Sr2ZrMnO6 (Fm-3m) by hybrid DFT (HSE06) (remark: not the ground state) -> total magnetic moment per atom 0.30 Bohr magnetons per atom